| formula | symmetry | system | method | remark | surface formation energy [J m-2] |
|---|---|---|---|---|---|
| TaVNi | Amm2 | (001) surface plane, NM calculation | r²SCAN | - | 2.88 |
| Cs3AuPb4 | Pmmn | (010) surface plane | r²SCAN | - | 0.17 |
| AgZn2AlS4 | I-4 | (105) surface plane | r²SCAN | - | 0.66 |
| Mn3Pd7 | C2/m | (201) surface plane | r²SCAN | - | 1.74 |
| CoF3 | R-3c | (11-20) surface plane | r²SCAN | - | 0.48 |
| ZnAl2Se2S2 | C2 | (10-1) surface plane | r²SCAN+rVV10 | - | 0.77 |
| ZrCuGa | P6_3/mmc | (10-12) surface plane | r²SCAN | - | 1.55 |
| Hf2GaN | P6_3/mmc | (20-21) surface plane | r²SCAN | - | 1.82 |
| Cr2Rh3 | I4/mmm | (103) surface plane | r²SCAN | - | 2.31 |
| Ti10Si3As3 | P-62m | (11-22) surface plane | r²SCAN | - | 1.85 |
| MnFe7 | Im-3m | (110) surface plane | r²SCAN | - | 2.29 |
| SrMg2N2 | P-3m1 | (10-12) surface plane | r²SCAN | - | 1.05 |
| Ag3BiTe3 | R-3 | (2-1-13) surface plane | r²SCAN | - | 0.21 |
| EuAgF4 | I41/amd | (111) surface | r²SCAN | - | 0.55 |
| Zr3GaO | Cmcm | (130) surface plane | r²SCAN | - | 1.57 |
| ZrTi2Al5 | I4/mmm | (101) surface plane | r²SCAN | - | 1.89 |
| α-Sr2CrO4 | - | (001) surface plane | r²SCAN | - | 0.70 |
| Cs2LiScCl6 | R-3m | (10-14) surface plane | r²SCAN | - | 0.20 |
| HfCu4Si2 | P4_2/mnm | (201) surface plane | r²SCAN | - | 1.83 |
| CaB2C6 | P6/mmm | (0001) surface | r²SCAN+rVV10 | - | 0.96 |
| Ti3NbIn2N2 | P3m1 | (0001) surface plane | GGA-PBEsol | - | 1.88 |
| B4C | Cm | (31-1) surface plane | r²SCAN+rVV10 | may be polar | 3.46 |
| Sr2ZnReO6 | I4/m | (301) surface plane | r²SCAN | - | 1.00 |
| Mg2CdTe3 | Cc | (010) surface | r²SCAN+rVV10 | - | 0.42 |